DFT results

At the r2SCAN+rVV10 level, CoPt3Bi8 in P2/m shows a real part ε$_{1}$ of the complex permittivity for 633 nm light of 2.1 and an imaginary permittivity ε″ at 633 nm of 32.

At the r2SCAN level, Y$_{5}$InSn$_{2}$ in I4/mcm shows a real part ε$_{1}$ of the complex permittivity for 633 nm light of -0.36 and an imaginary permittivity ε″ at 633 nm of 12.

At the r2SCAN level, Sc$_{6}$GeAs$_{2}$Se$_{3}$ in C2/m shows a real part ε$_{1}$ of the complex permittivity for 633 nm light of 6.9 and an imaginary permittivity ε″ at 633 nm of 10.

At the r2SCAN level, Sr2IrSn2 in C2/m shows a real part ε$_{1}$ of the complex permittivity for 633 nm light of 3.2 and an imaginary permittivity ε″ at 633 nm of 12.

At the r2SCAN level, BaAg4In in F-43m shows a real part ε$_{1}$ of the complex permittivity for 633 nm light of -9.9 and an imaginary permittivity ε″ at 633 nm of 26.

At the r2SCAN level, Mn5Co3 in Cmmm shows a real part ε$_{1}$ of the complex permittivity for 633 nm light of 0.62 and an imaginary permittivity ε″ at 633 nm of 23.

At the r2SCAN level, Ca$_{3}$Pt$_{3}$Ge in C2/m shows a real part ε$_{1}$ of the complex permittivity for 633 nm light of -2.3 and an imaginary permittivity ε″ at 633 nm of 13.

According to r2SCAN, ZrRu3Al2 in P4/mmm has a real part ε$_{1}$ of the complex permittivity for 633 nm light of 6.7 and an imaginary permittivity ε″ at 633 nm of 13.

At the r2SCAN level, Ca2Pd8As in Amm2 shows a real part ε$_{1}$ of the complex permittivity for 633 nm light of -6.9 and an imaginary permittivity ε″ at 633 nm of 20.

According to r2SCAN, inverse Heusler Fe$_{2}$CuAl has a real part ε$_{1}$ of the complex permittivity for 633 nm light of 1.3 and an imaginary permittivity ε″ at 633 nm of 15.

According to r2SCAN, Y$_{2}$ZrGa$_{9}$ in P4/mmm has a real part ε$_{1}$ of the complex permittivity for 633 nm light of -8.8 and an imaginary permittivity ε″ at 633 nm of 31.

According to r2SCAN+rVV10, Pd$_{2}$Te$_{3}$ in R$\bar{3}$m has a real part ε$_{1}$ of the complex permittivity for 633 nm light of -23 and an imaginary permittivity ε″ at 633 nm of 16.

According to r2SCAN, Mg$_{8}$RhIn$_{5}$ in I$\bar{4}$ has a real part ε$_{1}$ of the complex permittivity for 633 nm light of -24 and an imaginary permittivity ε″ at 633 nm of 20.

At the r2SCAN level, TaMo$_{7}$ in Cmmm shows a real part ε$_{1}$ of the complex permittivity for 633 nm light of 0.08 and an imaginary permittivity ε″ at 633 nm of 29.

According to r2SCAN+rVV10, SrAuSb in P$\bar{6}$m2 has a real part ε$_{1}$ of the complex permittivity for 633 nm light of 19 and an imaginary permittivity ε″ at 633 nm of 15.

According to r2SCAN+U, CuMg$_{4}$O$_{5}$ in I4/mmm has a real part ε$_{1}$ of the complex permittivity for 633 nm light of 2.7 and an imaginary permittivity ε″ at 633 nm of 0.94.

According to r2SCAN, SrPdIn$_{2}$Ge in I4mm has a real part ε$_{1}$ of the complex permittivity for 633 nm light of 8.4 and an imaginary permittivity ε″ at 633 nm of 27.

According to r2SCAN, Np2N3 in Ia-3 has a real part ε$_{1}$ of the complex permittivity for 633 nm light of 6.7 and an imaginary permittivity ε″ at 633 nm of 6.4.

According to r2SCAN, Ca$_{3}$Al$_{2}$Si$_{4}$ in C2/m has a real part ε$_{1}$ of the complex permittivity for 633 nm light of 12 and an imaginary permittivity ε″ at 633 nm of 21.

At the r2SCAN level, Y$_{2}$RuCu$_{3}$Ga$_{4}$ in P$\bar{4}$m2 shows a real part ε$_{1}$ of the complex permittivity for 633 nm light of -7.0 and an imaginary permittivity ε″ at 633 nm of 14.

According to r2SCAN, CaPd$_{3}$ in I4/mmm has a real part ε$_{1}$ of the complex permittivity for 633 nm light of 0.49 and an imaginary permittivity ε″ at 633 nm of 20.

According to r2SCAN, Ag$_{5}$Ga$_{2}$ in C2/c has a real part ε$_{1}$ of the complex permittivity for 633 nm light of -18 and an imaginary permittivity ε″ at 633 nm of 16.

At the r2SCAN level, Ba2Si3 in Cmcm shows a real part ε$_{1}$ of the complex permittivity for 633 nm light of 4.0 and an imaginary permittivity ε″ at 633 nm of 5.2.

According to r2SCAN, Tb12Re5C15 in P-62m has a real part ε$_{1}$ of the complex permittivity for 633 nm light of 10 and an imaginary permittivity ε″ at 633 nm of 14.

At the r2SCAN level, SrScIn$_{2}$ in P4/mmm shows a real part ε$_{1}$ of the complex permittivity for 633 nm light of -3.0 and an imaginary permittivity ε″ at 633 nm of 23.

At the r2SCAN level, SrCaCuGeSi$_{2}$ in Fmmm shows a real part ε$_{1}$ of the complex permittivity for 633 nm light of 14 and an imaginary permittivity ε″ at 633 nm of 13.

At the r2SCAN level, MgCoNiSn in F$\bar{4}$3m shows a real part ε$_{1}$ of the complex permittivity for 633 nm light of 0.68 and an imaginary permittivity ε″ at 633 nm of 15.

According to r2SCAN, Hf$_{4}$CoZn$_{3}$ in P4/mmm has a real part ε$_{1}$ of the complex permittivity for 633 nm light of 4.8 and an imaginary permittivity ε″ at 633 nm of 26.

At the r2SCAN level, Tm$_{2}$Mo$_{2}$C$_{3}$ in C2/m shows a real part ε$_{1}$ of the complex permittivity for 633 nm light of 4.4 and an imaginary permittivity ε″ at 633 nm of 14.

According to r2SCAN, SrAu6Zn in P4/mmm has a real part ε$_{1}$ of the complex permittivity for 633 nm light of -12 and an imaginary permittivity ε″ at 633 nm of 9.9.

According to r2SCAN, Y$_{2}$Cu$_{4}$Ga$_{3}$Sn in P$\bar{4}$m2 has a real part ε$_{1}$ of the complex permittivity for 633 nm light of -5.8 and an imaginary permittivity ε″ at 633 nm of 13.

At the r2SCAN level, PdPtCu$_{2}$ in Cmmm shows a real part ε$_{1}$ of the complex permittivity for 633 nm light of -11 and an imaginary permittivity ε″ at 633 nm of 16.